First-principles data

[r2SCAN meta-GGA] B interstitial at the coincidence-lattice interface between tetragonal-phase MoSi₂(110) and Ti(0001), one solute atom per 0.71 nm², matched at 4:9 surface cells, rotated by 0.1°, Ti strained by 2.8% and 2.5% (remark: not checked against measurements; an idealized interface, with no sites tried inside the Ti; a lower, rearranged form isn't counted; the conductor would break within itself first): free-surface segregation energy from an interstitial site in bulk MoSi2 (negative if bound) (solute on the Ti fracture surface) = -2.53 eV